* ScTaO4 (space group C2/c): r²SCAN+D3(BJ) heat of formation -3.47 eV per atom
* hexagonal diamond silicon, +1% biaxial strain in (10$\bar{1}$0), no Poisson relaxation: HSE06@PBE calculated E$_{g}$^dir 1.575 eV [experiment: unstrained Si (Fd-3m): smallest direct gap = 3.4 eV (298 K, at Γ)]
* hexagonal Mo2 S8 V1 W1 (space group P$\bar{6}$m2, no. 187): PBE+D3(BJ) calculated density 5.528 g cm⁻³, average nearest-neighbor distance ⟨d$_{NN}$⟩ 2.388 Å, length of lattice vector a 3.149 Å, length of lattice vector c 23.90 Å, ⟨d$_{NN}$⟩ (V site, 6-fold coordination) 2.348 Å
* rhombohedral Al2 Ca1 Hf1 O6 (space group R32, no. 155): r2SCAN CBM effective mass 0.82 m_e
* HgZnSeTe (space group R3m), +2% uniaxial strain along [11-20]: r2SCAN energy difference ΔE with respect to the unstrained lattice 1.842 meV atom⁻¹, uniaxial stress (+ tensile, − compressive) 1.010 GPa
* cubic sodium oxide (space group Pn$\bar{3}$m, no. 224): r2SCAN single-crystal elastic constant C11 28.22 GPa, single-crystal elastic constant C12 33.95 GPa, single-crystal elastic constant C44 15.62 GPa
* half-Heusler TaFeSb (space group F-43m): PBE (remark: without LO-TO splitting) ω$_{max}$(Γ) 266 1/cm
* tetragonal Ag1 S4 Sc2 (space group I4/mmm, no. 139): PBE (remark: doubtful) D(E) averaged from about 0.2 eV below to about 0.2 eV above E$_{F}$ 0.307 states/eV per atom